Simulation summary

Calculations on Hf3Te2 (space group I4/mmm) with PBEsol with the coupling to phonons, with spin-orbit coupling yield an electronic specific heat coefficient γ including spin-orbit coupling of 6.80 mJ/(mol K²).
Calculations on shirokshinite (KNaMg2Si4O10F2) with r²SCAN yield a shear modulus of 29 GPa and a Young's modulus (Y) of 76 GPa.